DFT results

We ran mTASK on C<sub>6</sub>H<sub>4</sub>ClNO (P2<sub>1</sub>, No. 4) (under an applied pressure of 1.5 GPa) (remark: doubtful) and found that its CBM effective mass is 4.94 m_e.
We ran GGA-PBEsol on ordered CdHf<sub>0.5</sub>Zr<sub>0.5</sub>N<sub>2</sub> (P2/m, No. 10) (remark: doubtful) and found that its CBM effective mass is 0.82 m_e.
We ran r²SCAN on CaPb2O5 (P-1) and found that its CBM effective mass is 0.32 m_e.
When BeZn2Se2Te (P3m1) (+2.25% biaxial strain in the (10-10) plane) is calculated with HSE, the CBM effective mass is 0.15 m_e.